When MoF6 adsorbed on a full inhibitor layer of bis(dimethylamino)dimethylsilane (bound by SiMe2(NMe2)2 + H* → SiC4H12N* + C2H7N; 2.1 per nm²) on amorphous SiO2 surface with an OH density of 4.1 nm⁻² (surface cell area 1.45 nm²) is calculated with HSE06-D3(BJ)//r2SCAN+rVV10 (remark: not checked against measurements; its electronic state is in doubt; one patch of a glass that a learned potential made; the slab has a lower form), the non-dissociative adsorption energy (negative if bound) is -0.51 eV.

When iodoethane adsorbed on amorphous Al2O3 surface with an OH density of 7.2 nm⁻² (surface cell area 1.11 nm²) is calculated with optB88-vdW//r2SCAN+rVV10 (remark: not checked against measurements; one patch of a glass that a learned potential made; the slab has a lower form), the non-dissociative adsorption energy (negative if bound) is -0.76 eV.

We ran r2SCAN+rVV10 on (1-ethyl-1,4-cyclohexadiene)(ethylbenzene)ruthenium adsorbed on a full inhibitor layer of butylphosphonic acid (bound by BuPO3H2 → PC4H10O3* + ½ H2; 5.6 per nm²), less one molecule per cell, on bare TiN(100) surface (surface cell area 1.78 nm²) (remark: not checked against measurements; its electronic state is in doubt) and found that its non-dissociative adsorption energy (negative if bound) is -0.61 eV.

We ran r2SCAN+rVV10 on (cyclopentadienyl)tris(dimethylamido)hafnium adsorbed on a full inhibitor layer of butanoic acid (bound by nPrCOOH + NH2* → C4H7O2* + NH3; 4.3 per nm²), less one molecule per cell, on a-Si3N4 surface bearing 4.3 NH2 groups and 4.3 NH groups per nm² (surface cell area 1.16 nm²) (remark: not checked against measurements; one patch of a glass that a learned potential made; the slab has a lower form) and found that its non-dissociative adsorption energy (negative if bound) is -0.88 eV.

When benzotriazole adsorbed on pristine W(110) (surface cell area 1.13 nm²) is calculated with rev-vdW-DF2//r2SCAN+rVV10 (remark: this method missed its lab check on desorption), the non-dissociative adsorption energy (negative if bound) is -3.74 eV.

When MoCl5 adsorbed on OH/4H-SiC(0001) (one OH on every first-layer Si) (surface cell area 0.98 nm²) is calculated with optB88-vdW//r2SCAN+rVV10 (remark: not checked against measurements; on the hexagonally stacked one of this polytype's two terraces), the non-dissociative adsorption energy (negative if bound) is -0.60 eV.

When MoCl5 adsorbed on a full inhibitor layer of aniline (bound by aniline + OH* → C6H6N* + H2O; 3.9 per nm²), less one molecule per cell, on amorphous Ta2O5 with 4.7 OH per nm² (1.27 nm² cell) is calculated with optB88-vdW//r2SCAN+rVV10 (remark: not checked against measurements; one patch of a glass that a learned potential made; the adsorbed precursor is ionized, so this holds only at about one per cell; the slab has a lower form), the non-dissociative adsorption energy (negative if bound) is -1.10 eV.

We ran rev-vdW-DF2//r2SCAN+rVV10 on methoxo(methyl)bis(methylcyclopentadienyl)hafnium adsorbed on a full inhibitor layer of bis(dimethylamino)dimethylsilane (bound by SiMe2(NMe2)2 + H* → SiC4H12N* + C2H7N; 1.7 per nm²), less one molecule per cell, on amorphous HfO2 with 6.7 OH per nm² (1.19 nm² cell) (remark: not checked against measurements; one patch of a glass that a learned potential made) and found that its non-dissociative adsorption energy (negative if bound) is -1.23 eV.

When bis(cyclopentadienyl)ruthenium adsorbed on bare NiAl(110) surface (surface cell area 0.92 nm²) is calculated with r2SCAN+rVV10 (remark: not checked against measurements), the non-dissociative adsorption energy (negative if bound) is -0.65 eV.

We ran HSE06-D3(BJ)//r2SCAN+rVV10 on HfCl4 adsorbed on a full inhibitor layer of butanethiol (bound by BuSH + OH* → C4H9S* + H2O; 4.1 per nm²), less one molecule per cell, on amorphous MoO3, OH coverage 4.1 nm⁻² (native MoOx model) (surface cell area 1.46 nm²) (remark: not checked against measurements; one patch of a glass that a learned potential made) and found that its non-dissociative adsorption energy (negative if bound) is -1.32 eV.

When MoCl5 adsorbed on a full inhibitor layer of p-toluidine (bound by toluidine → C7H8N* + ½ H2; 2.0 per nm²) on pristine Mo(110) (surface cell area 1.54 nm²) is calculated with rev-vdW-DF2//r2SCAN+rVV10 (remark: not checked against measurements; the adsorbed precursor is ionized, so this holds only at about one per cell), the non-dissociative adsorption energy (negative if bound) is -2.57 eV.

We ran r2SCAN+rVV10 on MoCl5 adsorbed on a full inhibitor layer of butanal (bound by butanal → C4H7O* + ½ H2; 3.8 per nm²) on pristine Ru(0001) (surface cell area 1.57 nm²) (remark: not checked against measurements; it binds more strongly between the inhibitors; the adsorbed precursor is ionized, so this holds only at about one per cell) and found that its non-dissociative adsorption energy (negative if bound) is -1.47 eV.

When SiH2Cl2 adsorbed on Ge(100)-(2×1), with one H on each dimer atom (1.28 nm² cell) is calculated with rev-vdW-DF2//r2SCAN+rVV10 (remark: not checked against measurements), the non-dissociative adsorption energy (negative if bound) is -0.25 eV.

We ran r2SCAN+rVV10 on tetrakis(ethylmethylamido)hafnium adsorbed on a full inhibitor layer of pyridine (bound by pyridine → C5H4N* + ½ H2; 4.7 per nm²) on pristine Cu(111) (surface cell area 1.48 nm²) (remark: not checked against measurements) and found that its non-dissociative adsorption energy (negative if bound) is -0.74 eV.

When tricarbonyl(trimethylenemethane)ruthenium adsorbed on a full inhibitor layer of butylphosphonic acid (bound by BuPO3H2 + H* → PC4H10O3* + H2; 5.1 per nm²), less one molecule per cell, on H-passivated Si(100)-2×1 with each dimer atom bonded to one H (surface cell area 1.18 nm²) is calculated with rev-vdW-DF2//r2SCAN+rVV10 (remark: not checked against measurements), the non-dissociative adsorption energy (negative if bound) is -0.50 eV.

We ran RPBE//r2SCAN+rVV10 on MoO2Cl2 adsorbed on bare tetragonal W2N(001), of the β-Mo2N type (surface cell area 1.46 nm²) (remark: not checked against measurements; its electronic state is in doubt; the slab has a lower form) and found that its non-dissociative adsorption energy (negative if bound) is -4.20 eV.

When tricarbonyl(trimethylenemethane)ruthenium adsorbed on a full inhibitor layer of butylphosphonic acid (bound by BuPO3H2 + OH* → PC4H10O3* + H2O; 4.5 per nm²), less one molecule per cell, on hydroxylated m-ZrO2(-111), bridging OH coverage 4.5 nm⁻² (surface cell area 1.33 nm²) is calculated with optB88-vdW//r2SCAN+rVV10 (remark: not checked against measurements; the reference layer relaxed to a lower form), the non-dissociative adsorption energy (negative if bound) is -0.77 eV.

We ran r2SCAN+rVV10 on H2 adsorbed on amorphous WO3 with 4.1 OH per nm² (a model of tungsten's native oxide), carrying the product of Mo(CO)6 → Mo(CO)5* + CO (surface cell area 1.46 nm²) (remark: not checked against measurements; one patch of a glass that a learned potential made; the precursor's own reaction is doubtful) and found that its non-dissociative adsorption energy (negative if bound) is -0.10 eV.

We ran r2SCAN+rVV10 on PCl3 adsorbed on a-Si2N2O with NH2, OH and NH surface densities of 1.7, 3.4 and 3.4 nm⁻² (surface cell area 1.18 nm²) (remark: not checked against measurements; one patch of a glass that a learned potential made; the slab has a lower form) and found that its non-dissociative adsorption energy (negative if bound) is -0.54 eV.